Calculated properties

Compound; Symmetry; Functional; Cell volume per atom [Å³/atom]
MgYbGa4; P-6m2; SevenNet-0 (machine-learned potential); 20
K2Ir2Te3Se; Cm; DFT-PBEsol; 26